Crystal & Symmetry & Case & Functional & V/N [Å3/atom] \\
\hline
Ni8PtFe3 & No. 47 & -1.5% biaxial strain in the (001) plane & EAM (force field) & 11.1 \\
Cd4CuGaO6 & P2/m & - & SevenNet-l3i5 (machine-learned potential) & 12.7 \\